CCSD(T) with measured sublimation enthalpies and rev-vdW-DF2's formation energy of the solid run on the reaction 3 Al(CH3CH(CH2)CH3)3(g) + RhF6(g) → RhAl(s) + 2 AlF3(g) + 9 CH3C(CH2)CH3(g) + 9/2 H2(g) finished: heat of reaction at 298 K (ΔH) = -15.05 eV
PBEsol ΔSCF on r²SCAN+rVV10 geometries run on clean (001) face of HfO2 in the monoclinic phase, C atom (in C6H15O3Si; bonded to 2 H, O and C; C-O 1.45 Å, C-C 1.51 Å; one of 2 alike) of reacted Si(OEt)4 (split into C6H15O3Si (on Hf and O) and C2H5O (on Hf)), areal coverage of 0.95 per square nanometer (remark: its lab check passed, but had no case like this; the surface is metastable, as it has a lower form; other products may be lower) finished: C 1s core ionization energy (relative to the vacuum level of the surface with no adsorbate, calibrated using one experimental peak) = 292.61 eV